DFT results

crystal & space group & case & method & remark & result \\
\hline
reaction Ru(CH3)Cp(CO)2* → Ru(CH2)Cp(CO)2* + H* on Ru(0001) precovered with 7.5 CO per nm² & - & periodic surface cell of 1.59 square nanometres & rev-vdW-DF2 & - & stretched C-H bond length in the TS geometry (bond breaking) 1.45 Å; absolute value of the transition-state imaginary frequency, frozen slab 544 cm^-1; net atomic Bader charges summed over the adsorbate in the transition state -0.49 e; ZPE correction to E$_a$,fwd -0.14 eV \\
gas-phase oxidative addition Rh(EtCp) + HF → RhH(EtCp)F & - & - & PW6B95-D3(BJ)//ωB97X-D3(BJ) & the same calculation in ωB97M-V missed its lab check on transition metals' reaction enthalpies & ΔH$_r$(T = 298 K) -114.6 kJ mol⁻¹ \\
beta-Ga2O3 & C2/m & Al on Ga's site next to Zn on Ga's site, charge +1, spin 1, on the Ga site with 4 O at a mean 1.84 Å and the Ga site with 6 O at a mean 2.00 Å, about C1 symmetry, nucleus: Zn with 4 O at 1.85 to 2.02 Å, part of the defect, 2.02 Å from the atom with the most spin & hybrid DFT (HSE06) & the isotropic part lacks core polarization & ⁶⁷Zn Fermi contact parameter a -12.2 MHz; ⁶⁷Zn dipolar hyperfine coupling T (A∥ = a$_{iso}$ + 2T) 0.63 MHz \\
low-cristobalite SiO$_2$(101) (single-silanol coverage: 4.9 nm⁻²) & - & band of the rock of CH3 bonded to N (the 3rd highest in wavenumber of 3 such; 4 modes per cell) at the reacting site after the step O-H* + HfCp(NMe2)3 → O-Hf(C5H5)(NMe2)2* + HNMe2, slab model with a cell area of 1.6 nm² & rev-vdW-DF2 & such values missed their lab check in r2SCAN+rVV10; the product may have lower forms & ω$_{harm}$ (intensity-weighted mean) 1050 cm^-1 \\
quartz-type germanium(IV) oxide & - & Y on the Ge site ($\mathrm{Y_{Ge}}$), total spin moment of 2 μB in the +1 charge state and 1 μB in the 0 charge state & DFT (r2SCAN) & it has rearranged away from the named sites; the same atoms are lower as another defect; the spin is unsure; the carrier changes its orbital on the way; from an extrapolated curve; such barriers missed their lab check, and real ones can be far lower & electron capture barrier from Marcus theory (initial charge state +1) 1.29 eV; classical hole trapping barrier from configuration-coordinate potential energy curves, defect charge 0 before capture 0.20 eV; Marcus barrier height for hole trapping at the defect with charge 0 0.17 eV \\
hydroxylated ($\bar{1}$11) face of monoclinic-phase ZrO$_2$ bearing 4.5 bridging OH groups per square nanometer & - & N atom (bonded to 2 C and Sn, and to Zr of the surface; one of 2 alike) of intact adsorbed Sn(NMe2)4, surface concentration Γ = 0.75 nm⁻² & r2SCAN+rVV10 & a bond of the surface opens & min. N-C bond distance 1.47 Å; maximum bond distance r$_{max}$(N–C) 1.48 Å; length of the N–Sn bond 2.16 Å; d(N–Zr_surf) 2.50 Å; vertical position with respect to the top non-H surface atom prior to adsorption 1.0 Å \\
otherwise clean InN(10-10) & - & reaction Al(CH3)3(g) + NH2* → NH(Al(CH3)2)* + CH4(g) (exchange with a surface group; the two bonds swap partners) at a surface In atom, a neighbouring N bears H, 1.61 nm² cell & rev-vdW-DF2//r2SCAN+rVV10 & not checked against measurements; the surface rearranged as it relaxed & adsorption energy prior to reaction, negative for binding -2.38 eV; reaction energy from separated reactants to separated products -2.31 eV; reaction energy ΔE, separated reactants → adsorbed products (before desorption) -2.50 eV; E$_{des}$ (product) 0.19 eV \\
tetragonal P4mm KNbO$_3$(001) slab between two Ir-terminated IrAl(001) contacts held at the same potential & - & 16 cation planes thick, ending in NbO2 below and KO above, CsCl-type IrAl strained to fit the film, abrupt single-domain model, polarized toward the top interface, reached by spontaneous reversal from the opposite polarity & r2SCAN+rVV10 & not checked against measurements; the electrode is strained by up to 6.1%; carriers spilled into the film in r2SCAN+rVV10, so barriers and fields reflect a pinned band edge, not the interface & zero-field polarization P$_z$ of the local structure in the middle of the film 33.4 μC cm⁻² \\